Calculated properties

| Compound | Symmetry | Case | Theory | Remark | Result | experimental value |
|---|---|---|---|---|---|---|
| SnSi3C4 | #156 | N on the C site (site 3 of 4), 6.25% N | GGA-PBEsol | - | lattice constant a 3.202 Å; lattice parameter c 10.49 Å; average distance from the dopant site to its 4 nearest neighbors 1.964 Å; lattice volume change on a per-atom basis -0.456 % | - |
| In2GeSiO7 | #8 | - | r²SCAN | - | calculated energy gap 3.15 eV | - |
| Al2Ga5PAs6 | #160 | neutral vacancy on the As sublattice (site 1 of 6), 42-atom cell, from the pure elements | GGA-PBE | - | formation energy E_f 3.10 eV | - |
| ScTaC2 (scandium tantalum carbide) | #166 | neutral B in an interstitial position, 28-atom cell | GGA-PBE | - | DOS within ~0.4 eV of E_F 0.197 states/eV per atom | - |
| (11-20)-oriented TaSi3C2Ge2 surface | #156 | 8.4 Å film | MACE-MPA-0 (machine-learned potential) | - | surface energy γ 0.89 J/m² | - |
| Mg3CdZn4O8 (magnesium cadmium zinc oxide) | #156 | - | GGA-PBEsol | - | m_e* 0.21 mₑ | - |
| chalcopyrite BeSiN2 | - | S on the N site, 1 in 16 | mBJ | - | calculated maximum bandgap in the neighbourhood of the Fermi energy 3.824 eV; calculated occupied-unoccupied gap 0.000 eV | - |
| MoSn3O8 | Cmmm | - | GGA-PBE | - | DOS within ~0.4 eV of E_F 0.237 states/eV per atom; spin polarization P close to the Fermi level 45.30 %; highest spin magnetic moment among all atomic sites 1.315 Bohr magnetons | - |
| In2Ga3AlAs3P3 | Cm | - | GFN1-xTB (tight binding) | - | modulus of rigidity (Hill average) 29.65 GPa; Hill Young's modulus E_H 77.30 GPa; max. Γ phonon freq. (computed cell) 404.8 cm⁻¹; ν_H 0.303; H_V (empirical estimate) 4.478 GPa; speed of sound (longitudinal, polycrystalline) 4.775 km/s | - |
| CdI2-type HfSe2 | - | freestanding sheet, 2 layers | PBE+D3(BJ) | - | cleaving energy 0.46 J/m² | - |
| CsLiCrO4 (cesium lithium chromium oxide) | #216 | (1 1 0) facet, 14.5 Å film | GGA-PBE | doubtful | surface energy γ 0.28 J/m² | - |
| InN (indium nitride) | #216 | (1 1 0) facet, 5.3 Å film | GGA-PBEsol | - | calculated E_g (direct) 0.745 eV | bulk InN (zincblende, F-43m): band gap 0.61 eV (direct) |
| GeSi2C3 | #156 | neutral vacancy on the Ge sublattice, 24-atom cell | r²SCAN+D3(BJ) | doubtful: the moment doesn't fit the electron count, so bands are partly filled on this k-mesh | cell spin magnetic moment 0.875 Bohr magnetons; highest spin magnetic moment among all atomic sites 0.239 Bohr magnetons | - |
| HfZrO4 (hafnium zirconium oxide) | #7 | - | SevenNet-0 (machine-learned potential) | - | formation enthalpy -3.49 eV/atom | - |
| Sc2InN3 (scandium indium nitride) | - | slab model of the (001) surface, about 10 Å thick ({110} on the underlying cubic axes), with Y for the outermost Sc | HSE | - | calculated E_g (direct) 1.315 eV | - |
| CdPbSSe | #160 | neutral antisite Se on the S sublattice, 28-atom cell, from the pure elements | PET-OMAD-S (machine-learned potential) | - | formation energy E_f 0.09 eV | - |
| (1 1 0)-oriented intermetallic Fe2CoNi surface | #47 | 4.1 Å film | GGA-PBEsol | - | net magnetic moment μ 2.06 μB per atom | - |
| YB6 (yttrium boride) | #221 | Sr on the Y site, 1 in 8 | GGA-PBE | - | energy of substitution -0.38 eV | - |
| (1 1 0)-oriented cubic CdS surface | #216 | 10.3 Å film | GGA-PBE | doubtful: it includes the strain energy of another functional's geometry | surface energy γ 0.36 J/m² | - |
| InGaAl2O6 (indium gallium aluminum oxide) | #146 | - | GGA-PBE | - | bulk modulus 191 GPa | - |
| HfTiN (hafnium titanium nitride) | #31 | (1 0 0) facet, 4.7 Å film | AM05 | doubtful: it includes the strain energy of another functional's geometry | surface energy γ 2.74 J/m² | - |
| LaNi2Si | R-3m | (11-20) surface, 4.0 Å film | GGA-PBE | doubtful: it includes the strain energy of another functional's geometry | surface energy γ 1.43 J/m² | - |
| CaSrPBr | - | slab model of the (110) surface, about 9 Å thick (on the ordered crystal's own axes), with Cd for the outermost Ca | GGA-PBEsol | - | avg. NN distance r_NN 2.928 Å; height difference Δz between the highest and lowest atoms 6.703 Å; shortest interatomic distance between a substituted site and the remainder of the film 2.938 Å | - |
| stannite SnCdCu2Se4 | #121 | Sb on the Sn site, 1 in 4 | r²SCAN | - | lattice constant a 5.866 Å; lattice parameter c 11.52 Å; average distance from the dopant site to its 4 nearest neighbors 2.680 Å; lattice volume change on a per-atom basis 0.700 % | - |